Simulation summary

clean W(110), B atom (bonded to 3 Cl, and to 3 W of the surface) of intact adsorbed BCl3, adsorbate coverage of 0.88 per nm² by RPBE ΔSCF on r2SCAN+rVV10 geometries (remark: not checked against measurements; at best metastable, as a reacted form is lower) → B 1s CLS relative to B coordinated to 3 Cl in an isolated BCl3 molecule, with the pre-adsorption surface work function added -3.25 eV
InP (F-43m, cubic), under uniaxial tension along [100], all other stress components relaxed by r2SCAN meta-GGA → elastic strain energy per atom under a tensile strain of 30% 468.7 meV atom⁻¹, elastic strain energy per atom under a tensile strain of 32.5% 539.0 meV atom⁻¹, elastic strain energy per atom under a tensile strain of 35% 609.9 meV atom⁻¹, elastic strain energy per atom under a tensile strain of 37.5% 679.4 meV atom⁻¹, elastic strain energy per atom under a tensile strain of 40% 744.8 meV atom⁻¹
hexagonal La2O3 (P-3m1), interstitial Pd by r2SCAN with HSE06 band edges (remark: a lower state may be missing) → ZPL energy for hole capture by the 0 charge state 2.67 eV, E_rel (h⁺ capture at q = 0) 1.59 eV, full width at half maximum of the emission band at 300 K for hole capture at charge 0 0.70 eV
a-InGaZnO (In:Ga:Zn = 2:1:2), Zn atom (bonded to 4 O; 3.27 Å from the defect) at interstitial H (charge -1; as H on metal; nearest metals Zn at 1.5 Å, Zn at 1.9 Å, Zn at 2.3 Å, In at 2.7 Å and Zn at 3.3 Å) by r2SCAN meta-GGA (remark: not checked against measurements; a learned potential made the glass; usually not the lowest form at this charge; includes a lasting rearrangement of the glass; without the cell's charged background, about 0.2 eV higher per unit of positive charge; with the core hole its sign may differ) → initial-state Zn 1s core-level binding energy shift relative to the Zn average in the defect-free film 0.07 eV, initial-state Zn 1s core-level binding energy shift relative to the same atom in the defect-free structure -0.07 eV
Heusler Pd2ScAl (Fm-3m, cubic) by r2SCAN meta-GGA (remark: not checked against measurements; the lattice has imaginary phonons at 295 K in one or more functionals) → (ħω_p)² 35.4 eV²
reaction CH2C(O)O* + O* → CHC(O)O* + OH* on the Mo(110) surface by harmonic transition-state theory on optB88-vdW//rev-vdW-DF2 (remark: the same calculation in rev-vdW-DF2 missed its lab check on barriers) → log10(kf/s⁻¹) at 200 °C, per site at unit coverages -4.1, log10(kf/s⁻¹) at 300 °C, per site at unit coverages -1.1, log10(kf/s⁻¹) at 400 °C, per site at unit coverages 1.0, log10(k_rev/s⁻¹) at 300 °C, per site at unit coverages 8.4
InAs (F-43m) at a substitutional Ge doping level of 5.6×10²⁰ cm⁻³ (As-site dopant fraction x = 3.12%), periodic doping, neutral charge state, lattice vectors held at pristine r2SCAN+rVV10 values, SOC off by LAK on r2SCAN geometries (remark: not checked against measurements) → number of mobile holes per impurity atom 1
amorphous SiO2 with 4.1×10¹⁴ OH/cm², inhibitor layer of 1,3-dimethylimidazol-2-ylidene (bound by IMe + H* → C5H9N2*), cell footprint 1.45 nm² by optB88-vdW//r2SCAN+rVV10 (remark: r2SCAN+rVV10 missed its lab check on layers' densities and losses; one more molecule would fit; one patch of a glass that a learned potential made; the slab has a lower form) → coverage-dependent reaction energy per added molecule (0 to 0.7 molecules per nm²) -2.50 eV, coverage-dependent reaction energy per added molecule (0.7 to 1.4 molecules per nm²) -1.79 eV
HfSiO4 (I41/amd, tetragonal), Hf-site Sn, global-minimum configuration found for each charge state by HSE06 hybrid DFT (remark: not checked against measurements) → (0/+1) defect level above the top of the valence band 0.06 eV, pressure coefficient of the (+1/0) transition level relative to the valence band maximum -8 meV/GPa, d[EC − ε(+1/0)]/dP 33 meV/GPa
the reaction CF2CCHCCF* → CCCHCCF2* + F* on Al-terminated θ-CuAl2(001) by rev-vdW-DF2 (remark: not checked against measurements) → ΔE_rxn (species adsorbed separately) -1.98 eV
GaN, N-on-Ga antisite defect, net magnetization 1 μB (q = -1), 2 μB (q = -2) by DD-r2SCAN (remark: the spin is unsure; such values missed their lab check) → lattice relaxation energy in charge state -1, starting from the relaxed structure of charge state -2 0.80 eV, electron–phonon coupling strength (Huang–Rhys factor) in charge state -1, from the geometry of charge state -2 15, accepting-mode phonon energy ħΩ for charge state -1, along the -1/-2 configuration coordinate 47 meV, lattice relaxation energy in charge state -2, starting from the relaxed structure of charge state -1 0.97 eV, electron–phonon coupling strength (Huang–Rhys factor) in charge state -2, from the geometry of charge state -1 17, accepting-mode phonon energy ħΩ for charge state -2, along the -1/-2 configuration coordinate 53 meV
hexagonal CdS, S-site F by DD-RSH-CAM → nearest-neighbour F–Cd distance, charge state -1 2.21 Å, off-center distance of the F dopant, charge state -1 1.37 Å
La_Si in the Ru(0001)/a-SiO2/Ru(0001) stack with 1.1 excess O per nm², within the amorphous SiO2 layer, d = 4.5 Å from the electrode's outermost plane, interface 1, 4 O neighbours, 10.5×10¹³ cm^-2 by LAK (remark: one site in one model; the defect moves or rebonds away from this site; includes another atom's leaving its site) → defect charge state q at the Fermi level of the electrode -1 e, ΔN_Bader of the electrode due to the defect (positive for electrons gained) -0.63, Bader charge on La 2.20 e
WO3 (P21/c, monoclinic), H interstitial, Δμi = 0 for all elements, relative to the elemental phases by rev-vdW-DF2 with HSE06 band edges (remark: a lower state may be missing; not checked against measurements) → E_form (EF at midgap) -1.69 eV, thermodynamically stable charge state at EF = E_VBM + Eg/2 1 e
a-InGaZnO (In:Ga:Zn = 5:1:3), O atom (bonded to 1 Ga and 2 Zn at 1.81 to 1.93 Å), quenched structure 2, no defects by r2SCAN meta-GGA (remark: such values missed their lab check; a learned potential made the glass) → oxygen-17 quadrupolar coupling C_Q 3.31 MHz, EFG tensor asymmetry 0.64
gaseous Ni(MeCp)H, name: hydrido(methylcyclopentadienyl)nickel by ωB97M-V//ωB97X-D3(BJ) (remark: not checked against measurements; spin-contaminated) → ionisation energy (vertical) 8.12 eV
gaseous NbO(OMe), name: methoxooxoniobium by ωB97X-D3(BJ) → stockholder (Hirshfeld) charge on Nb 0.65 e, Hirshfeld charge of the monatomic O ligand on the Nb center -0.44 e, Hirshfeld fragment charge of CH3O -0.21 e, Hirshfeld ρs(Nb) 1.94, Hirshfeld spin population of the monatomic O ligand on the central Nb 0.01, Hirshfeld spin population of the methoxide ligand 0.05
Cl-loss channel forming HfCl⁻ in DEA to gaseous HfCl2 by B2GP-PLYP-D3(BJ)//ωB97X-D3(BJ) (remark: not checked against measurements; spin-contaminated) → thermodynamic threshold energy at 0 K 4.88 eV
layered hexagonal (held flat) AlN with Ca on 8.33% of the cation sites and Si on 8.33% of the cation sites, clamped to the wurtzite phase's (0001) plane at +3% biaxial strain, one quasi-random Al40Ca4Si4N48 cell by GGA-PBEsol (remark: not checked against measurements) → energy relative to the wurtzite film 212.5 meV per formula unit
substitutional silicon (Si_In) with additional hydrogen near the a-Al2O3/a-In3GaZn2O8 heterointerface, within non-crystalline In3GaZn2O8, 2.3 Å from interface no. 1 by HSE06 hybrid DFT (remark: one site in one model; shallow levels aren't counted; includes a wider rearrangement of the stack) → most stable charge state over the full EF range of the a-In3GaZn2O8 bandgap 2 e
Pca2₁ Hf0.5Zr0.5O2 with 6.25% Ge on the cation sites, film constrained in plane to the (001) net of the polar phase, biaxially strained by +1%, own lowest-energy orientation, alloy modeled by one Hf15Zr15Ge2O64 SQS by r2SCAN+rVV10 → Ge effective coordination number 5.6, average bond distance of Ge to its bonded neighbors 1.921 Å, Hf effective coordination number 6.4, average bond distance of Hf to its bonded neighbors 2.119 Å, Zr effective coordination number 6.5, average bond distance of Zr to its bonded neighbors 2.139 Å
gas-phase dissociative ionization e⁻ + MoOCl(NEtMe) → MoOCl + NEtMe⁺ (rearranged) + 2 e⁻ by ωB97M-V//ωB97X-D3(BJ) (remark: not checked against measurements; a ground state's spin is unsure) → thermodynamic threshold energy at 0 K 8.52 eV
organosilicate glass (SiCOH) with CH2 as a quarter of its bridges (modelled as Si32C16O48H32), reaction Si-C + HF → Si-F + H-C of one molecule with one Si-C bond, at one 1.86 Å bond picked as typical, with the attacked Si bonded to 2 O and 2 C, and the leaving C to 2 H and 2 Si at angles of 107°, 110° and 115° to the bond by PBE0-D3(BJ) on r2SCAN+rVV10 geometries (remark: the same calculation in r2SCAN+rVV10 missed its lab check on reaction energies; the glass is a bond-switching model) → product-state energy with the free molecule plus empty glass as the zero of energy (negative = more stable) -0.39 eV
hydroxylated (001) surface of monoclinic HfO2 with 7.6 bridging OH groups per nm², band of the bend of OH bonded to two Hf (the 2nd highest in wavenumber of 3 such; one mode per cell) at the reacting site before the step O-H* + SiMe3(NMe2) → O-SiMe3* + HNMe2, cell covering 1.1 square nanometres by GGA-PBEsol (remark: such values missed their lab check in r2SCAN+rVV10) → ν̃_harm 653 cm⁻¹
S at the coincidence interface of Ir(111) with O-terminated α-quartz SiO2(0001), one solute atom per 0.83 nm², matched at 13:4 surface cells, rotated by 13.9°, SiO2 strained by -0.4% and -0.4% by GGA-PBEsol (remark: the same calculation in r2SCAN missed its lab check; an idealized interface, with no sites tried inside the SiO2; the partner has distorted; the fracture surfaces are metastable; the bare oxygen-rich face may have a lower form) → free-surface minus interface segregation energy per solute atom (Rice-Wang, negative = embrittling), with the solute on the Ir fracture surface -2.07 eV
bare TiN(100) slab, reaction Ru(tmm)(CO)3 → Ru(tmm)(CO)2* + CO* (Ru(tmm)(CO)3 = tricarbonyl(trimethylenemethane)ruthenium), cell footprint 1.16 nm² by r2SCAN+rVV10 → Ru–C separation at the saddle point for the bond that breaks 2.74 Å, lower bound on the magnitude of the imaginary vibrational frequency at the transition state 53 cm⁻¹, zero-point vibrational energy (ZPVE) correction to the transition-state energy vs separated reactants -0.06 eV
Rh(CH2CHCH)(CO)2 adsorbed on Rh(111) by optB88-vdW//rev-vdW-DF2 (remark: the same calculation in rev-vdW-DF2 missed its lab check) → energy of formation from Rh(s), CH4(g), H2O(g) and H2(g) 4.63 eV
wurtzite AlN (P63mc), C on N's site next to Si on Al's site, in its lowest form at each charge by r2SCAN meta-GGA (remark: not checked against measurements) → minimum principal component of the elastic dipole tensor for q = 0 (positive = expansive) -0.3 eV, intermediate principal elastic dipole component, charge 0 (sign convention: positive = expansive) 0.1 eV, largest principal value of the elastic dipole tensor in charge state 0 (positive for lattice expansion) 0.9 eV
intermediate local minimum on the potential energy surface for the gas-phase addition MoO2Cl2 + NH3 → Mo(NH2O)(OH)Cl2, singlet, whose only reacting bonds are the old H-N and the new N-O by ωB97X-D3(BJ) → H–N separation for the bond that undergoes scission in the reaction 1.05 Å, Mayer bond order (MBO) of the H–N bond cleaved during the reaction 0.87, r_H–O (bond formed during the reaction) 3.78 Å, Mayer bond order (MBO) of the H–O bond created during the reaction 0.00, r_N–O (bond formed during the reaction) 1.40 Å, Mayer bond order (MBO) of the N–O bond created during the reaction 1.03
product complex of the gas-phase ligand exchange Ti(N(CH3)2)4 + AlCl3 → Ti(N(CH3)2)3Cl + Al(N(CH3)2)Cl2, multiplicity: singlet by PBE0-D3(BJ)//ωB97X-D3(BJ) (remark: not checked against measurements) → enthalpy relative to the separated reactants at 298 K -190.4 kJ mol⁻¹
the gas-phase reaction ScF3 → ScF2 + F by CCSD(T)//PBE0-D3(BJ) (remark: not checked against measurements) → bond dissociation enthalpy at 298 K 666.4 kJ mol⁻¹
BF3 adsorbed on bare β-Ga2O3(010), coverage 0.73 per nm², intact by HSE06-D3//r2SCAN+rVV10 (remark: not checked against measurements; the surface is metastable, as it has a lower form) → Ead (negative values indicate attraction to the surface) -2.38 eV